Formula; Space group; System; observed; Functional; Remark; Result
hexagonal chromium disilicide; -; (0001) surface plane, 6.3 Å film; -; CHGNet 0.3.0 (machine-learned potential); -; surface energy 0.57 J/m²
ordered Sn0.375Si0.125Ge0.5; P-43m; -; -; DFT-LDA; -; density of states within about 0.4 eV of the Fermi level 0.042 states/eV per atom
MgSnAs2; R3m; (11-20) surface, 6.5 Å film; -; vdW-DF-cx; -; ionization potential 5.09 eV
Al1 As3 Ga1 In1; P3m1; (11-20) surface plane, 6.2 Å film; -; DFT (PBE); doubtful: it includes the strain energy of another functional's geometry; surface energy 0.60 J/m²
Ga3AlAs4; Cm; (010) surface, 4.0 Å film; -; PBE0@PBE; -; ionization potential 6.33 eV
InSb (indium monoantimonide); Pa-3; (001) surface plane, 7.9 Å film; InSb (F-43m): ionisation energy 4.8 eV (photoemission threshold); r2SCAN meta-GGA; -; ionization potential 4.71 eV
Hg1 Mg2 Se1 Te3 Zn1; Aem2; -; -; PBEsol+D3(BJ); doubtful: it includes the strain energy of another functional's geometry; energy of formation -0.46 eV per atom
ordered Ge0.75Si0.25; P-1; neutral missing germanium atom (next to 3 Ge and 1 Si), 32-atom cell; -; r2SCAN meta-GGA; -; "mean outward shift of the defect site's first shell of neighbours -0.262 Å; largest shift of a host atom 0.403 Å"